Q: What does DFT (PBEsol) give for Al$_{6}$Co$_{2}$NiRu$_{3}$ (10$\bar{1}$0) in P$\bar{3}$m1 (3.6 Å film)?
A: The density of electronic states g(E) within roughly 0.2 eV on either side of the Fermi level is 0.863 states/eV per atom, the spin polarization near the Fermi level is -50.41 % and the highest spin moment of any atom is 1.278 Bohr magnetons.

Task: estimate the HSE06@PBE result for a sheet of alpha-MoO3 in Pnma (2 layers).
Answer: calculated bandgap 3.26 eV
Measurements on bulk MoO3 (Pnma) find a band gap of 2.9 eV (crystalline).

Q: What does DFT (PBEsol) give for ordered Nb$_{3}$Al$_{0.5}$Ga$_{0.5}$ in Pm$\bar{3}$?
A: The volume is 16.9 Å3/atom.

Q: What does PBEsol+D3 give for a free-standing 2D crystal of CdPbTe$_{2}$ in R3m (1 layer) (remark: doubtful)?
A: The IP is 5.29 eV.

Task: estimate the DFT (r2SCAN) result for neutral Si$_\text{Ge}$ (site 3 of 5) in ordered Si$_{0.5}$Ge$_{0.5}$ in Cm (30-atom cell).
Answer: calculated largest spacing between adjacent energy levels near the Fermi level 0.878 eV and calculated HOMO-LUMO energy gap ΔE$_{HL}$ 0.878 eV
When Si0.5Ge0.5 (alloy, amorphous) is measured, the optical gap is 1.43 eV (film, hydrogenated a-Si,Ge:H, about 50 at.% Ge, magnetron sputtered, Tauc plot).

Q: What does PET-OMat-S (machine-learned potential) give for a neutral Zr vacancy in reidite (ZrSiO4) in I41/a (24-atom cell, from the pure elements)?
A: The defect formation energy is 16.29 eV.

Task: estimate the PBEsol+D3(BJ) result for the (001) surface of lithium hydride (LiH) in Fm$\bar{3}$m (16.1 Å film).
Answer: electron affinity 1.66 eV

Q: What does DFT (r2SCAN) give for the (110) surface of HfSiO4 in I41/amd (7.0 Å film)?
A: The surface energy is 1.51 J/m^2.